Calculated properties

ordered Cd0.5Zn0.5Te (I-42d), conduction electrons by HSE06 with spin–orbit coupling => (S²σ/τ)_max at T = 900 K subject to abs(S) ≥ 100 μV/K 6.4 ×10¹⁰ W/(m K² s)
RbScS2 (R-3m), free holes by HSE06 with spin–orbit coupling => maximum PF/τ at 300 K 10 ×10¹⁰ W/(m K² s), maximum PF/τ at 600 K 24 ×10¹⁰ W/(m K² s), maximum PF/τ at 900 K 37 ×10¹⁰ W/(m K² s)
BaAg2SnSeS3 (P1), holes by HSE06 with spin–orbit coupling => maximum PF/τ at 300 K 2.9 ×10¹⁰ W/(m K² s), maximum PF/τ at 600 K 7.9 ×10¹⁰ W/(m K² s), maximum PF/τ at 900 K 14 ×10¹⁰ W/(m K² s)
CuInSeS (Cc), conduction electrons by r²SCAN with spin–orbit coupling (remark: The undoped crystal's own electrons and holes change the coefficient by 10 μV/K or more up to 10¹⁸ per cm³ at 600 K and up to 10¹⁹ at 900 K, and the second set's often at heavier doping and lower temperature too. Those values hang on the gap, and on giving electrons and holes the same relaxation time. r2SCAN usually makes a gap too narrow. HSE06 gives these bands a gap of 1.00 eV) => maximum PF/τ at 300 K 0.92 ×10¹⁰ W/(m K² s), maximum PF/τ at 600 K 2.7 ×10¹⁰ W/(m K² s), maximum PF/τ at 900 K 5.2 ×10¹⁰ W/(m K² s)
SmAuSn (P6_3mc), conduction electrons by hybrid DFT (HSE06) => maximum PF/τ at 300 K 6.4 ×10¹⁰ W/(m K² s), maximum PF/τ at 600 K 16 ×10¹⁰ W/(m K² s), maximum PF/τ at 900 K 22 ×10¹⁰ W/(m K² s)
PtGeSeS2 (C2/m), conduction electrons by HSE06 with spin–orbit coupling => maximum PF/τ at 300 K 7.3 ×10¹⁰ W/(m K² s), maximum PF/τ at 600 K 20 ×10¹⁰ W/(m K² s), maximum PF/τ at 900 K 34 ×10¹⁰ W/(m K² s)
ordered CuIn0.5Al0.5Te2 (I-4), free holes by r²SCAN with spin–orbit coupling (remark: The undoped crystal's own electrons and holes change the coefficient by 10 μV/K or more up to 10¹⁸ per cm³ at 900 K, and the second set's often at heavier doping and lower temperature too. Those values hang on the gap, and on giving electrons and holes the same relaxation time. r2SCAN usually makes a gap too narrow. HSE06 gives these bands a gap of 1.34 eV) => (S²σ/τ)_max at T = 600 K subject to abs(S) ≥ 100 μV/K 19 ×10¹⁰ W/(m K² s)
chromatite (CaCrO4), free holes by r²SCAN with spin–orbit coupling => maximum PF/τ at 300 K 14 ×10¹⁰ W/(m K² s), maximum PF/τ at 600 K 33 ×10¹⁰ W/(m K² s), maximum PF/τ at 900 K 40 ×10¹⁰ W/(m K² s)
Rb2KRhF6 (Fm-3m), free holes by r²SCAN with spin–orbit coupling (remark: The holes are so heavy that they may hop rather than move in bands, which the calculation assumes) => maximum PF/τ at 300 K 1.8 ×10¹⁰ W/(m K² s), maximum PF/τ at 600 K 1.3 ×10¹⁰ W/(m K² s), maximum PF/τ at 900 K 1.2 ×10¹⁰ W/(m K² s)
chalcopyrite BeSiAs2, free holes by r²SCAN with spin–orbit coupling => maximum PF/τ at 300 K 9.2 ×10¹⁰ W/(m K² s), maximum PF/τ at 600 K 33 ×10¹⁰ W/(m K² s), maximum PF/τ at 900 K 65 ×10¹⁰ W/(m K² s)
YMgScS4 (Imma), conduction electrons by HSE06 with spin–orbit coupling => maximum PF/τ at 300 K 6.0 ×10¹⁰ W/(m K² s), maximum PF/τ at 600 K 21 ×10¹⁰ W/(m K² s), maximum PF/τ at 900 K 38 ×10¹⁰ W/(m K² s)
Sr2HfS4 (Pbam), holes by r²SCAN with spin–orbit coupling => maximum PF/τ at 300 K 4.7 ×10¹⁰ W/(m K² s), maximum PF/τ at 600 K 14 ×10¹⁰ W/(m K² s), maximum PF/τ at 900 K 24 ×10¹⁰ W/(m K² s)
HoB4 (P4/mbm), free holes by r²SCAN with spin–orbit coupling (remark: The undoped crystal's own electrons and holes change the coefficient by 10 μV/K or more up to 10²¹ per cm³ at 300 K, up to 10²¹ at 600 K and up to 10²¹ at 900 K, and the second set's often at heavier doping and lower temperature too. Those values hang on the overlap, and on giving electrons and holes the same relaxation time. r2SCAN can close a real gap) => maximum PF/τ at 300 K 0.11 ×10¹⁰ W/(m K² s), maximum PF/τ at 600 K 0.93 ×10¹⁰ W/(m K² s), maximum PF/τ at 900 K 2.6 ×10¹⁰ W/(m K² s)
BaP8 (P-1), free holes by HSE06 with spin–orbit coupling => maximum PF/τ at 300 K 8.8 ×10¹⁰ W/(m K² s), maximum PF/τ at 600 K 18 ×10¹⁰ W/(m K² s), maximum PF/τ at 900 K 22 ×10¹⁰ W/(m K² s)
Bi2Sn2Se5 (P-3m1), conduction electrons by HSE06 with spin–orbit coupling => maximum PF/τ at 300 K 2.3 ×10¹⁰ W/(m K² s), maximum PF/τ at 600 K 6.1 ×10¹⁰ W/(m K² s), maximum PF/τ at 900 K 17 ×10¹⁰ W/(m K² s)
AgBi4F13 (I-4), conduction electrons by r²SCAN with spin–orbit coupling (remark: The electrons are so heavy that they may hop rather than move in bands, which the calculation assumes) => maximum PF/τ at 300 K 11 ×10¹⁰ W/(m K² s), maximum PF/τ at 600 K 14 ×10¹⁰ W/(m K² s), maximum PF/τ at 900 K 15 ×10¹⁰ W/(m K² s)